Computed values

compound, symmetry, system, functional, result
WLiSbO₆, Pbcn, -, r2SCAN shifted to the HSE06 gap, static index of refraction (electronic only) 2.02; high-frequency dielectric constant 4.09; index of refraction at 589 nm 2.07; long-wavelength refractive-index anisotropy 0.064; 589 nm birefringence 0.072; νd 33
HfZrPd6, P63/mmc, -, r2SCAN, CIELAB lightness L* 81; CIE 1976 a* coordinate -3; yellowness (b*) -3; C*ab 4
IrHfYO₆, P-31c, -, r2SCAN, electron DOS effective mass 9.0 mₑ; NC (300 K) 6.8e+20 per cm³; gap to the next-higher conduction band in the same spin channel 0.08 eV; mh* 4.5 mₑ; hole DOS effective mass 7.1 mₑ; effective density of states in the valence band at 300 K 4.7e+20 per cm³
Ga₄Ir₃Rh, P4/mmm, -, r2SCAN, ⟨q_Bader⟩(Rh) -0.55 e; ⟨q_Bader⟩(Ir) -0.92 e; ⟨q_Bader⟩(Ga) 0.83 e
NpFe₂Li₂O₆, C2/m, -, HSE06, computed smallest direct gap 1.77 eV
Pu₂PaCs₃Se₆, C2/m, -, r2SCAN+rVV10, average volume of cesium atoms by Bader partitioning 38.0 Å^3; average volume of protactinium atoms by Bader partitioning 22.1 Å^3; average volume of plutonium atoms by Bader partitioning 23.0 Å^3; average volume of selenium atoms by Bader partitioning 37.2 Å^3
IrNaCs₃O₆, R-3c, -, r2SCAN, energy offset ΔE to the next same-spin valence band 0.69 eV
Cr₂MnK₂S₆, C2/m, -, r2SCAN, Mn–S nearest-neighbor distance 2.37 Å; Cr–S nearest-neighbor distance 2.42 Å; K–S nearest-neighbor distance 3.13 Å
HfAg₂Na₂Se₄, C2/m, -, r2SCAN, ΔE(VB1–VB2) 0.37 eV
Au₂Tl₃Br₇, I4/mmm, -, r2SCAN+rVV10, "unscreened plasma frequency 2.88 eV; root-mean-square Fermi velocity 8.94 ×10⁵ m/s; bulk resistivity × electron mean free path 53.2 ×10⁻¹⁶ Ω m²; ωp,min 0.17 eV; highest plasma frequency ωp in any direction 3.53 eV; product of resistivity and electron mean free path along the most favourable axis 35.5 ×10⁻¹⁶ Ω m²"
Sc3Ir2Cu, P4/mmm, -, r2SCAN, product of resistivity and electron mean free path along the least favourable axis 15.8 ×10⁻¹⁶ Ω m²
C₁₉H₁₄NOPS, P-1, -, r2SCAN+rVV10, hole mass along the a-axis 9.4 mₑ; hole mass mh at 14° off the b-axis 21 mₑ
Rh₆FeMo₃, P2₁/m, -, r2SCAN, net spin moment 0.00 Bohr magnetons per atom
Al₃Co₈Mn₄Ge, R-3m, -, r2SCAN, product of resistivity and electron mean free path along the least favourable axis 26.6 ×10⁻¹⁶ Ω m²; current spin polarisation P 69 %
InSb₃Te₆, P2₁/m, -, r2SCAN+rVV10, modulus of rigidity 7.6 GPa; Young's modulus E 20.6 GPa; transverse contraction ratio 0.36; density 6.06 g cm⁻³; inverse volume compressibility 22.1 GPa; universal anisotropy index A^U 8.7
RuCuCa₂O₆, P2₁/c, -, r2SCAN, electron DOS effective mass 2.4 mₑ; NC (300 K) 9.5e+19 per cm³; gap to the next-higher conduction band in the same spin channel 0.00 eV; opposite-spin CB edge relative to the overall CB minimum 0.64 eV; mh* 2.2 mₑ; hole DOS effective mass 1.6 mₑ
Np₂PaNa₃N₆, C2/m, -, r2SCAN, Np–N nearest-neighbor distance 2.03 Å; Pa–N nearest-neighbor distance 2.14 Å; Na–N nearest-neighbor distance 2.56 Å
MgSc₂YO, P4/mmm, -, r2SCAN, Re(ε) at 633 nm 0.97; imaginary permittivity ε″ at 633 nm 17
orthorhombic perovskite NbRbO₃, -, -, r2SCAN, "Rb 4p PDOS per atom integrated over occupied states 5.9; rubidium 4p band centre (filled states only, valence band top at zero) -8.21 eV; Nb 4d PDOS per atom integrated over occupied states 2.6; niobium 4d band centre (filled states only, valence band top at zero) -3.27 eV; O 2p PDOS per atom integrated over occupied states 4.9; oxygen 2p band centre (filled states only, valence band top at zero) -2.05 eV"
Fe6O7F5, Pm, -, r2SCAN+U, computed V(∂Eg^dir/∂V) 1.49 eV; log-log slope of magnetic moment versus volume 0.15; inverse volume compressibility 125 GPa
Hg₂SrO₂Cl₂, P2₁/c, -, r2SCAN, average volume of strontium atoms by Bader partitioning 17.8 Å^3; average volume of mercury atoms by Bader partitioning 21.2 Å^3; average volume of oxygen atoms by Bader partitioning 14.2 Å^3; average volume of chlorine atoms by Bader partitioning 27.9 Å^3
YCeTe₆, Amm2, -, r2SCAN+rVV10, DOS at EF with SOC 0.33 per eV per atom
VSn₂NaCl₈, P2/m, 119Sn Mössbauer spectrum, r2SCAN+rVV10, isomer shift at Sn nuclei (CaSnO₃ or SnO₂ standard) 4.14 mm/s; quadrupole splitting ΔEQ of Sn 0.46 mm/s; Vzz at the Sn nucleus -5.53 ×10²¹ V/m²; (Vxx − Vyy)/Vzz at the Sn site 0.08
NiSbTe, P21/c, -, r2SCAN, Re(ε) at 633 nm 3.3; imaginary permittivity ε″ at 633 nm 27